formula; symmetry; theory; energy of formation [eV per atom]
GaTiN; P4/nmm; DFT-r2SCAN; -1.2